Computed values

orthorhombic Ge1 O8 Si1 Sn2 (Pmmm, orthorhombic), +1% equibiaxial strain in (001)
functional: PBEsol
longest Sn bond length in the first coordination shell: 2.074 Å
(001) out-of-plane strain: -0.367 %

orthorhombic ordered Ga₀.₂₅Al₀.₇₅Sb (Amm2, orthorhombic)
functional: PET-MAD-S 1.6 (machine-learned potential)
remark: without LO-TO splitting
highest Γ-point phonon frequency: 330 1/cm

rhombohedral Co1 Pd1 (R3̄m, rhombohedral)
functional: optB86b-vdW
remark: not the ground state; doubtful: it includes the strain energy of another functional's geometry
formation energy per atom: 0.2 eV per atom

monoclinic Ga3 In3 P4 Sb2 (Cm, monoclinic)
functional: r2SCANh
calculated minimum vertical band gap: 1.065 eV